First-principles data

H-terminated Ge(001)-(2×1) except at the reaction site, reaction Si(SiH3)4(g) → Si(SiH3)3* + SiH3* (dissociative adsorption) at the two atoms of one dimer (bare Ge and bare Ge), periodic surface cell, 2.56 nm² by rev-vdW-DF2//r2SCAN+rVV10 (remark: not checked against measurements) -> binding energy before reaction (negative if bound) -0.59 eV, reaction energy with the separated reactants as the zero of energy, to the product -1.88 eV
(0001)-oriented wurtzite-phase ZnO, surface-hydroxylated to 5.6 bridging OH groups/nm², C atom (in C5H15N2Sn; bonded to 3 H and N; one of 4 alike) of the adsorbed product of the step O-H* + SnMe(NMe2)3 → O-SnMe(NMe2)2* + HNMe2, surface coverage 0.92 nm⁻² by PBEsol ΔSCF on r2SCAN+rVV10 geometries (remark: not checked against measurements; the slab has an unscreened polarization field; the product may have lower forms) -> core-level C 1s binding-energy shift (relative to C bonded to 3 H and N in gaseous SnMe(NMe2)3) -1.97 eV
zircon (ZrSiO4), F replacing O complexed with N replacing O, charge -1, spin 1/2, about Cs symmetry, nucleus: O with 1 Si at 1.61 Å and 2 Zr at 2.19 to 2.21 Å, 2.21 Å from the atom with the most spin, mean of 2 alike by DD-PBE0 on HSE06 geometries (remark: this charge is never the stable one; the sign means little, as η is near 1) -> ¹⁷O nuclear quadrupole coupling e²Qq/h -2.75 MHz
RhAl [No. 221], bound Br–vacancy pair, with the vacancy on the Al site,, Br with 8 Rh and 6 Al neighbors by r2SCAN meta-GGA -> net Bader charge of bromine -0.36 e, Br Bader volume 15.9 Å3
wet-etch intermediate for aqueous cleavage of the Si-O bond in Si(CH3)(OH)2-OSi(OH)3, a cluster model of carbon-doped oxide low-k, by H2PO4⁻, 3 further explicit waters, etchant at 1 mol/L, associative path; at this point: adduct by ωB97M-V/SMD//B3LYP-D4 -> Wiberg bond index (WBI) for the Si-O bond to the departing group 0.65, partial charge on the central Si from IAO population analysis 1.78 e, IAO partial charge of the leaving oxygen atom -1.02 e
rutile TiO2, clean (110) surface, ordered monolayer of the amine C10H6F17N (R-NH2 → RNH2*, R = 1H,1H,2H,2H-perfluorodecyl), molecules packed at 2.61 per nm², 1 to a cell by BEEF-vdW on rev-vdW-DF2 geometries (remark: this kind of calculation missed its lab check; sensitive to the slab's thickness; such changes were mostly too negative) -> ΔWF upon coating (vacuum-level offset, band bending not included) -0.61 eV
amorphous multicomponent oxide with In, Ga and Zn cations in a mole ratio of 2:1:1, O atom (bonded to 2 In and 1 Zn; 3.95 Å from the defect) at an O vacancy with one H 3.7 Å away (charge -1; as H on metal; the missing O was bonded to 1 In, 1 Ga and 1 Zn; the metals nearest to the vacant site are In at 2.2 Å, In at 2.6 Å, Ga at 3.3 Å, Zn at 3.6 Å and Ga at 3.8 Å) by LAK on r2SCAN geometries (remark: such values missed their lab check; a learned potential made the glass; it may ionize in a larger cell; metals trap two of the electrons, and in HSE06 such forms are almost never as stable as charge +1; includes a lasting rearrangement of the glass) -> ¹⁷O quadrupole coupling constant (C_Q) 4.69 MHz
HfO2 [Pca21], N on O's site next to Si on Hf's site, charge +3, at a 3-fold site of O, C1 symmetry, local vibrational mode: the 2nd highest of 2 by RPBE at r2SCAN's lattice (remark: its lab check passed, but had no case like this) -> ν_harm 819 cm-1
clean Mo(110), Ti atom (in I3Ti; bonded to 3 I, and to 4 Mo of the surface) of reacted TiI4 (split into I3Ti (on Mo) and I (on Mo)), surface coverage 0.89 nm⁻² by RPBE ΔSCF on r2SCAN+rVV10 geometries (remark: not checked against measurements; other products may be lower; less sure for a transition metal in a compound) -> core-level Ti 2p3/2 binding-energy shift (relative to Ti bonded to 4 I in gaseous titanium tetraiodide, after adding the adsorbate-free surface's work function) -4.60 eV
amorphous SiOₓ (x = 1.5) containing one interstitial Ti atom, charge q = 0, average of all cells by HSE06 on r2SCAN geometries (remark: not checked against measurements; the glass is a bond-switching model; charge or spin leaves the guest in some cells; a lower path may be missing) -> activation barrier for moving 10 Å from the ground-state site 2.36 eV
Re single atom + V_S(top) + V_S(bottom), nearest pair, in free-standing 1T-TiS2 monolayer, at its landing site by r2SCAN+rVV10 (remark: this method missed its lab check) -> distance from the sheet's mid-plane 1.54 angstrom
a Si dangling bond (backed by three N) with added H near the interface of Si3N4 on the polar faces of Al0.25Ga0.75N, 1.0 Å into the amorphous Si3N4 from interface 2, the N face, (000-1), of Al0.25Ga0.75N against Si3N4 by r2SCAN meta-GGA (remark: one site in one model; a lower structure may be missing; a form with H as a separate proton is probably lower; not checked against measurements) -> energy released on binding a free H atom, with the defect in charge state 0 both before and after 3.95 eV, hydrogen binding energy referenced to the free atom (Fermi energy at the Al0.25Ga0.75N valence-band maximum, positive if favourable) 1.41 eV
Y-O cleavage reaction in the wet etch of Y silicate by aqueous HF2⁻ (model cluster Y(OH)2(H2O)-OSi(OH)3), 1 M etchant, 3 more waters treated explicitly, bond from the metal to the incoming group forms first by ωB97M-V/C-PCM//B3LYP-D4 (remark: this method missed its lab check; the change with temperature is unreliable; the metal has fewer neighbors than in many solids, so may react far more easily than its film; the metal may hold too few waters; ωB97M-V's barriers on metals are below measured ones; forms with a further bridge, which can be much lower, were left out) -> base-10 logarithm of the per-bond Eyring rate in s⁻¹ at 80 °C and an etchant concentration of 1 mol L⁻¹ 7.8
amorphous multicomponent oxide with In, Ga and Zn cations in a mole ratio of 10:1:1, O atom (bonded to 3 In; 3.19 Å from the defect) at an O vacancy (charge 0; the missing O was bonded to 3 In and 1 Ga; nearest metals Ga at 1.7 Å, In at 1.9 Å, In at 2.4 Å, In at 2.9 Å and In at 3.5 Å) by LAK on r2SCAN geometries (remark: such values missed their lab check; a learned potential made the glass) -> ¹⁷O quadrupole coupling constant (C_Q) 5.51 MHz
reaction IrCp(CO)2* → Ir(cyclo[CCHCHCHCH])(CO)2* + H* on Ir(111) precovered with 1.9 (Cp) per nm², cell cross-section 1.61 nm^2 by harmonic transition-state theory on optB88-vdW//rev-vdW-DF2 (remark: the same calculation in rev-vdW-DF2 missed its lab check on clean surfaces' barriers; the layer has a lower arrangement that the search missed; may be too fast, as any rise to the separated fragments isn't counted) -> log10 of the reactive sticking coefficient at 300 °C, neglecting site blocking by the layer 0.0
gas-phase abstraction MoH2Cp2 + F → MoHCp2 + HF by ωB97X-D3(BJ) -> activation entropy ΔS‡ at 298 K and 1 bar for the doublet pathway from isolated reactants -115.1 J/(mol K), zero-point energy correction to the activation enthalpy from separated reactants (doublet pathway) -0.1 kJ mol⁻¹
clean Ni(111), ordered monolayer of the carboxylic acid C13H23F3O2 (R-COOH → RCOO* + ½ H2, R = 12,12,12-trifluorododecyl), molecules packed at 3.21 per nm², 1 to a cell by rev-vdW-DF2 (remark: this kind of calculation missed its lab check; such tilts were far too large) -> tilt angle of the tails relative to the surface normal 55 deg
A-type La2O3, Zn replacing La by r2SCAN with HSE06 band edges (remark: r2SCAN misplaces the host's 4f levels; the host's gap may be too narrow; this method missed its lab check) -> charge-state transition level (−1/−3) referenced to the VBM 4.59 eV, charge-state transition level (−1/−3) under the CBM 0.69 eV
gas-phase dissociative electron attachment e⁻ + SnCl3(NMe2) → SnCl3⁻ + NMe2 by CCSD(T)//ωB97X-D3(BJ) (remark: not checked against measurements) -> minimum energy thermochemically required for the reaction at 0 K -1.48 eV
bare (010) surface of NiSi (space group Pnma, b < a and b < c), F atom (bonded to Ta, and to Ni of the surface) of intact adsorbed TaF5, surface coverage 0.89 nm⁻² by r2SCAN on r2SCAN+rVV10 geometries (remark: the thin slab distorts; the surface is metastable, as it has a lower form; partly dissociated, with a bond stretched by over 18%; at best metastable, as a reacted form is lower) -> ground-state q_Bader(F) -0.68 e, net Bader charge of the core-ionized fluorine atom, core-hole charge included -0.02 e, adsorbate Bader electron gain in the core-hole state (overstates charge transfer) 0.60
gas-phase adduct of ScBr3 with H2O2 preceding protonolysis to Sc(OOH)Br2 and HBr, S = 0 by PBE0-D3(BJ)//ωB97X-D3(BJ) (remark: not checked against measurements) -> enthalpy relative to the separated reactants at 298 K -113.1 kJ mol⁻¹
Zn2SnO4 (P4122) with 12.5% of the Zn sites occupied by Ta (3.1×10²¹ cm⁻³), r2SCAN cell dimensions of the dopant-free crystal, periodic neutral dopants on 6-coordinate sites with O ligands, local point group 1, spin-orbit effects excluded by TASK on r2SCAN geometries (remark: not checked against measurements; its carriers are neither clearly free nor bound) -> mean energy of the 2nd-lowest spin-majority Ta d-like level in the CB above the VB edge 5.56 eV, bottom of the second-lowest majority-spin Ta d level in the conduction band above the valence band edge 4.83 eV, maximum energy of the second-lowest majority-spin Ta d level within the conduction band above the VBM 6.11 eV, filling of the second-lowest majority-spin Ta d level in the conduction band 0.0 %, percentage of the second-lowest majority-spin Ta d level in the conduction band residing on the Ta atom 53 %
the reaction SiCl4* → SiCl3* + Cl* on Si-terminated tetragonal WSi2(112) precovered with 14.5 Si per nm², 1.24 nm² cell by RPBE//rev-vdW-DF2 (remark: the surface itself rearranges; the search may have missed a lower arrangement of the layer; the saddle is mainly another motion than the bond's breaking) -> activation energy of the reverse reaction from the separately adsorbed products 2.16 eV
wurtzite GaN [P63mc], In on Ga's site next to interstitial Be, in its lowest form at each charge by HSE06 hybrid DFT (remark: not checked against measurements) -> change in defect formation energy at -1.5% volumetric strain under hydrostatic deformation, charge state +2, Fermi level at the VBM 262 meV, change in defect formation energy at +1.5% volumetric strain under hydrostatic deformation, charge state +2, Fermi level at the VBM -254 meV, formation enthalpy change of the defect in charge state +2 with -2% equibiaxial strain in the (001) plane, Fermi energy at the valence-band edge 566 meV, formation enthalpy change of the defect in charge state +2 with +2% equibiaxial strain in the (001) plane, Fermi energy at the valence-band edge -265 meV, ΔE_form (-1% strain, uniaxial stress ∥ [100], q = +2, EF at VBM, most stable orientation) 159 meV, ΔE_form (+1% strain, uniaxial stress ∥ [100], q = +2, EF at VBM, most stable orientation) -25 meV
gaseous Fe(CO)(NO), name: carbonyl(nitrosyl)iron by G0W0@ωB97X-D3(BJ)//ωB97X-D3(BJ) (remark: not checked against measurements; spin-contaminated) -> ionization energy of occupied level 1, counted from the highest, degenerate levels grouped 7.8 eV, ionization energy of occupied level 2, counted from the highest, degenerate levels grouped 7.9 eV, ionization energy of occupied level 3, counted from the highest, degenerate levels grouped 8.2 eV, ionization energy of occupied level 4, counted from the highest, degenerate levels grouped 8.4 eV, ionization energy of occupied level 5, counted from the highest, degenerate levels grouped 9.3 eV, ionization energy of occupied level 6, counted from the highest, degenerate levels grouped 9.7 eV
gaseous Al(NCO), name: (isocyanato)aluminium by G0W0@ωB97X-D3(BJ)//ωB97X-D3(BJ) -> ionization energy of occupied level 1, counted from the highest, degenerate levels grouped 9.4 eV
amorphous GeSe2, reaction Ge-Se + HF → Ge-F + H-Se of one molecule with one Ge-Se bond, at one 2.41 Å bond picked as typical, with the attacked Ge bonded to 4 Se, and the leaving Se to 2 Ge at an angle of 103° to the bond by r2SCAN+rVV10 (remark: a learned potential made the glass; includes a lasting rearrangement of the glass) -> ZPE(pre-reaction complex) − ZPE(free molecule) − ZPE(empty glass) 0.05 eV, ΔZPE of reaction (vs. free molecule + bare glass) 0.01 eV
rutile SnO2 [No. 136], F replacing O complexed with Zn replacing Sn, charge 0, spin 1/2, about Cs symmetry, nucleus: Sn with 6 O at 2.01 to 2.08 Å, 4.71 Å from the atom with the most spin by PBEsol on HSE06 geometries (remark: the isotropic part lacks core polarization) -> isotropic component of the tin-119 hyperfine tensor 29.4 MHz, anisotropic ¹¹⁹Sn hyperfine coupling constant b (A∥ = a + 2b) 0.37 MHz
gas-phase dissociative ionization e⁻ + CoH(iPr-amd) → CoH + iPr-amd⁺ (rearranged) + 2 e⁻, iPr-amd: N,N'-diisopropylacetamidinato by r2SCAN-D4//ωB97X-D3(BJ) (remark: not checked against measurements) -> minimum energy thermochemically required for the reaction at 0 K 9.15 eV
α-cristobalite SiO2(101) with 4.9 single silanols per nm², band of the O-H stretch of weakly hydrogen-bonded OH bonded to Si (the higher in wavenumber of 2 such; 2 modes per cell) at the reacting site before the step O-H* + Hf(OEt)4 → O-Hf(OEt)3* + EtOH, 1.6 nm² cell by r2SCAN+rVV10 -> bond length averaged over the stretching bonds 0.964 angstrom, longitudinal interatomic force constant (Cartesian IFC) of the bond 48.9 eV/Å², H···O hydrogen bond distance 2.55 angstrom
2D Ge2STe (SnS prototype), top Ge+S, bottom Ge+Te, optimized from a polar starting geometry by DFT (PBEsol) (remark: not checked against measurements; another form is lower than the polar one) -> Ev vs. top-surface vacuum level -4.309 eV, conduction-band minimum (CBM) measured from the upper-surface vacuum level -3.590 eV
gaseous CHF2Cl, name: chlorodifluoromethane by G0W0@ωB97X-D3(BJ)//ωB97X-D3(BJ) -> ionization energy of occupied level 1, counted from the highest, degenerate levels grouped 12.6 eV, ionization energy of occupied level 2, counted from the highest, degenerate levels grouped 12.7 eV, ionization energy of occupied level 3, counted from the highest, degenerate levels grouped 14.1 eV, ionization energy of occupied level 4, counted from the highest, degenerate levels grouped 15.8 eV, ionization energy of occupied level 5, counted from the highest, degenerate levels grouped 16.1 eV, ionization energy of occupied level 6, counted from the highest, degenerate levels grouped 16.5 eV